First-principles data

LuBi3O4Cl4 in Amm2 | r2SCAN+rVV10 | field gradient Vzz (Lu) 16.2 ×10²¹ V/m² | field gradient's asymmetry (Lu) 0.07 | quadrupole coupling size (Lu) 1365 MHz | highest NQR line (Lu) 292 MHz
Na3EuBr6 in R3 | r2SCAN+rVV10 | electron mass (in the ab plane) 9.8 m_e | electron mass (along c) 20 m_e